Calculated properties

* Rh8InSb2 (space group Immm): r²SCAN bulk resistivity times mean free path along the axis where the product is largest 24.1 ×10⁻¹⁶ Ω m²
* Sc₂MgGa₂ (space group P4/mbm): r²SCAN (remark: metallic, and in good metals electrons carry most of the heat) carrier thermal conductivity at 300 K according to the Wiedemann–Franz law 18 W m⁻¹ K⁻¹, ratio of bulk to shear moduli (K/G) 1.63, v_l 5.69 km/s, S-wave velocity V_S 3.31 km/s, Debye sound velocity v_D 3.67 km/s, characteristic Debye temperature Θ 403 K, minimum lattice thermal conductivity κ_min 0.93 W m⁻¹ K⁻¹
* LiBiMnBr₆ (space group P3̄1c): r2SCAN+U+rVV10 shifted to the HSE06 gap long-wavelength index of refraction 2.13, high-frequency dielectric constant 4.54, real part of the complex refractive index at 589 nm 2.22, long-wavelength refractive-index anisotropy 0.049, birefringence at 589 nm 0.058, Abbe number V_d 16
* La₂Rh₃AuGe₄ (space group P4̄m2): r²SCAN (remark: metallic, and in good metals electrons carry most of the heat) ratio of bulk to shear moduli (K/G) 5.43, v_l 4.18 km/s, S-wave velocity V_S 1.61 km/s, Debye sound velocity v_D 1.82 km/s, characteristic Debye temperature Θ 202 K, minimum lattice thermal conductivity κ_min 0.57 W m⁻¹ K⁻¹
* Hg2SiF6 (space group P-1): r2SCAN+rVV10 hole effective mass at 18° from [011̄] 1.4 m_e, hole effective mass at 21° from [111] 3.4 m_e, effective mass of holes at 19° to the a-axis 6.2 m_e
* Pd₂TiGe (space group I4/mmm): r²SCAN R at λ = 450 nm 51 %, R at λ = 550 nm 58 %, R at λ = 633 nm 57 %, R at λ = 650 nm 57 %
* Sr₃Y₃MgS₈ (space group R3̄m): r2SCAN+rVV10 (remark: metallic, and in good metals electrons carry most of the heat) ratio of bulk to shear moduli (K/G) 1.64, v_l 5.76 km/s, S-wave velocity V_S 3.34 km/s, Debye sound velocity v_D 3.71 km/s, characteristic Debye temperature Θ 379 K, minimum lattice thermal conductivity κ_min 0.82 W m⁻¹ K⁻¹
* K2BiUO6 (space group P4/m): r²SCAN average Bader charge of K 0.86 e, average Bader charge of Bi 2.32 e, average Bader charge of U 2.98 e, average Bader charge of O -1.17 e
* Pd3Te2 (space group Cmcm): r²SCAN interband ε_2 at 0.5 eV 68, interband ε_2 at 0.75 eV 45, interband ε_2 at 1 eV 37, interband ε_2 at 1.25 eV 32, interband ε_2 at 1.5 eV 24, interband ε_2 at 2 eV 11
* CsBrF2 (space group R-3m): r2SCAN shifted to the HSE06 gap long-wavelength index of refraction 1.52, high-frequency dielectric constant 2.30, real part of the complex refractive index at 589 nm 1.53, long-wavelength refractive-index anisotropy 0.272, birefringence at 589 nm 0.294, Abbe number V_d 42
* TlCuPS₃ (space group P2₁/c): r2SCAN shifted to the HSE06 gap + SOC b-axis refractive index at 589 nm 2.68, refractive index at 589 nm in a direction 56° from the a axis 2.72, 589 nm refractive index for polarization 15° off the c-axis 2.83
* CsAgH₂I₄ (space group I222): r2SCAN+rVV10 electron effective mass for density of states calculations 0.38 m_e, conduction-band effective DOS at 300 K 5.8e+18 cm^-3, ΔE to next CB 0.72 eV, m_h 1.4 m_e, m_h* (DOS) 5.7 m_e, effective density of states in the valence band at 300 K 3.4e+20 cm^-3
* C24H14N2 (space group P21): r2SCAN+rVV10 electron effective mass along b 4.4 m_e, electron mass parallel to the a-axis 7.9 m_e
* LiCaGa₄ (space group P6̄m2): r²SCAN EFG V_zz (Li) 0.01 ×10²¹ V/m², EFG V_zz (Ca) 0.59 ×10²¹ V/m², EFG asymmetry parameter η at the Ca site 0.00, absolute value of the nuclear quadrupole coupling constant of calcium 0.579 MHz, highest zero-field quadrupole resonance frequency of the Ca nuclei 0.124 MHz
* CsCeO(AsO₄) (space group C2/c): r²SCAN E_hull 54 meV/atom, cohesive energy (E_coh) 5.10 eV per atom, D_calc 4.94 g/cc
* Li₂CaCeTe₄ (space group P2/m): r2SCAN+rVV10 computed E_gap 0.54 eV
* Th3Cu4P4O2 (space group I4/mmm): r²SCAN DOS at E_F with SOC 0.20 per eV per atom
* Ag₃In (space group I4/mmm): r²SCAN interband ε_2 at 0.5 eV 44, interband ε_2 at 0.75 eV 16, interband ε_2 at 1 eV 18, interband ε_2 at 1.25 eV 8.0, interband ε_2 at 1.5 eV 7.8, interband ε_2 at 2 eV 8.5
* K₂Nb₃Br₉ (space group C2/m): HSE computed E_gap 1.43 eV
* Na5CoO2Te (space group P4/mmm): HSE computed E_gap 2.57 eV
* C₆H₁₂N₂O₈ (space group P2₁/c): r2SCAN+rVV10 effective mass of holes at 24° to the a-axis 27 m_e, hole effective mass along the b axis 48 m_e
* Y₂Ta₄Zn₃C₃ (space group C2/c): r²SCAN Y 4d projected DOS at the Fermi level (states/eV per Y atom) 0.46, Ta 5d projected DOS at the Fermi level (states/eV per Ta atom) 0.65, Zn 3d projected DOS at the Fermi level (states/eV per Zn atom) 0.016, C 2p projected DOS at the Fermi level (states/eV per C atom) 0.12
* Y₃CuZn₃ (space group C2/m): r²SCAN optical absorption per unit volume of a small spherical particle in water between 400 and 700 nm 26 μm²/μm³, optical absorption per unit volume of a small spherical particle in water between 700 and 1350 nm 5.7 μm²/μm³
* SrCuZn (space group C2/m): r²SCAN Bader volume averaged over Sr sites 21.0 Å³, Bader volume averaged over Cu sites 22.3 Å³, Bader volume averaged over Zn sites 24.6 Å³
* BaBiZnF7 (space group P21/c): r²SCAN electron effective mass for density of states calculations 3.9 m_e, conduction-band effective DOS at 300 K 1.9e+20 cm^-3, ΔE to next CB 0.00 eV, m_h 9.6 m_e, m_h* (DOS) 8.6 m_e, effective density of states in the valence band at 300 K 6.3e+20 cm^-3
* Zr3CoNiAuAl3 (space group P-6): r²SCAN bulk resistivity times mean free path along the axis where the product is largest 264 ×10⁻¹⁶ Ω m²
* FeCoPdPt (space group I4̄m2): r²SCAN interband ε_2 at 0.5 eV 31, interband ε_2 at 0.75 eV 18, interband ε_2 at 1 eV 22, interband ε_2 at 1.25 eV 31, interband ε_2 at 1.5 eV 36, interband ε_2 at 2 eV 32
* KSn₂VBr₈ (space group P1̄), 119Sn Mössbauer spectrum: r2SCAN+rVV10 isomer shift (IS) at the Sn site relative to CaSnO₃ or SnO₂ 3.89 mm/s, quadrupolar splitting for Sn 0.60 mm/s, EFG V_zz (Sn) -7.13 ×10²¹ V/m², EFG asymmetry parameter η at the Sn site 0.23
* VRhAs (space group Pnma): r²SCAN occupation n_4p per As atom 3.7, mean energy of the filled arsenic 4p states measured from the valence band edge -5.07 eV
* Li₄RhIrGa₂ (space group P4̄m2): r²SCAN computed E_gap 0.00 eV
* La2Au3Zn5 (space group Ibam): r²SCAN Bader volume averaged over La sites 22.4 Å³, Bader volume averaged over Au sites 25.9 Å³, Bader volume averaged over Zn sites 16.1 Å³
* La₂NiIr₃Ga₄ (space group P4̄m2): r²SCAN interband ε_2 at 3 eV 14, interband ε_2 at 5 eV 7.2